Simulation summary

[r2SCAN] (11-20)-oriented PtNbGe surface [#187], 10.8 Å thick layer: work function φ = 4.74 eV
[PBEsol] (0 1 0)-oriented Rh₂Ta surface [#63], 11.9 Å thick layer: work function φ = 4.74 eV
[HLE17] (0 0 1)-oriented pyrite-type platinum pernitride surface, 12.0 Å thick layer: work function φ = 6.12 eV
[r2SCAN+rVV10] (10-10)-oriented NiScMg surface [#189], 18.2 Å thick layer: work function φ = 3.37 eV
[MS-PBEl] (0 1 0)-oriented Zn₄Pd₃Mg₂ surface [#12], 3.9 Å thick layer: work function φ = 3.26 eV
[rev-vdW-DF2] Hf2ZrTiN4 [P3m1], (11-20) surface, 7.7 Å film: work function φ = 3.95 eV
[PBEsol] (11-20)-oriented AgAuSr surface [#187], 4.7 Å thick layer: work function φ = 3.81 eV
[HSE06] (1 1 0)-oriented Al₂InNi₃ surface [#123], 6.2 Å thick layer: work function φ = 4.74 eV
[HSE12s] (10-10)-oriented Al₃RhCa₂ surface [#194], 14.4 Å thick layer: work function φ = 2.94 eV
[BLYP] (0 1 0)-oriented VZrS₄ surface [#7], 12.0 Å thick layer: work function φ = 4.87 eV
[HSE06] (0 1 0)-oriented Cr₅V surface [#65], 18.0 Å thick layer: work function φ = 4.93 eV
[LDA] Au₃Pt, (110)-oriented film, t_film ≈ 8 Å, surface ∥ parent {100}_cubic: work function φ = 5.44 eV
[HSE06] (1 1 0)-oriented GaZnMg₄ surface [#123], 4.6 Å thick layer: work function φ = 3.52 eV
[HISS] Al₂Ga₂Mn₃, (100)-oriented film, approximately 8 Å thick, indexed in the ordered unit cell, with Sn on the outermost Al sites (remark: doubtful): work function φ = 4.63 eV
[r2SCAN] (1 0 0)-oriented orthorhombic SnAg₃ surface, 7.2 Å thick layer: work function φ = 4.44 eV
[HSE06] Hf2VS4Te2, neutral V-on-Te antisite in a sheet, 27-atom cell (remark: doubtful): work function φ = 5.33 eV
[r2SCAN] (11-20)-oriented Pt₂SrGe surface [#194], 10.8 Å thick layer: work function φ = 3.81 eV
[PBEsol] (0 1 0)-oriented Ni₃Pd₂GeSi₃ surface [#38], 5.4 Å thick layer: work function φ = 4.92 eV
[HSE06] (11-20)-oriented RuNb₂ surface [#164], 4.5 Å thick layer: work function φ = 4.36 eV
[TM] (1 1 1)-oriented Cu3Au-type InPt₃ surface, 6.9 Å thick layer: work function φ = 4.99 eV
[r2SCAN+rVV10] (1 1 0)-oriented ZnRh₂Mo surface [#123], 7.9 Å thick layer: work function φ = 4.79 eV
[LDA] RbAu3Si [R3m], (11-20) surface, 17.0 Å film: work function φ = 3.58 eV
[HSE06] (3 1 1)-oriented L12 SnPd₃ surface, 7.2 Å thick layer: work function φ = 4.62 eV
[r2SCAN] (10-11)-oriented molybdenum(III) oxide surface [#167], 9.7 Å thick layer: work function φ = 3.94 eV
[PBEsol] (0 0 1)-oriented PdScY surface [#62], 16.6 Å thick layer: work function φ = 2.88 eV
[mBEEF] MnIr2Al3 [P4/mmm], (110) surface, 8.3 Å film: work function φ = 4.98 eV
[r2SCAN+SOC] (1 0 0)-oriented SnCu₂Sc₂ surface [#127], 7.1 Å thick layer: work function φ = 3.54 eV
[r2SCAN] (1 1 0)-oriented Mo₅Nb₄Ta surface [#123], 6.8 Å thick layer: work function φ = 4.63 eV
[LDA] (1 1 0)-oriented Ni₂PdCo₃ surface [#123], 7.1 Å thick layer: work function φ = 4.75 eV
[LDA] (10-10)-oriented Ti₃Zr₃SiAs₂ surface [#189], 12.0 Å thick layer: work function φ = 3.81 eV
[HISS] Nb2CN [P3m1], (11-20) surface, 7.7 Å film: work function φ = 3.58 eV
[r2SCAN] (10-10)-oriented PdRhAs surface [#189], 16.7 Å thick layer: work function φ = 4.64 eV